Simulation summary

According to PBEsol ΔSCF on r2SCAN+rVV10 geometries, a surface Zn atom (bonded to 3 O, and to I of the adsorbate; level with the adsorbate-free surface's top heavy atom) beside reacted SiH2I2 (split into H2ISi (on O and Zn) and I (on Zn)) on bare wurtzite ZnO(10-10) (coverage 0.75 per nm²) (remark: its lab check passed, but had no case like this; other products may be lower) has a XPS chemical shift of Zn 2p3/2 from the substrate component of 0.33 eV.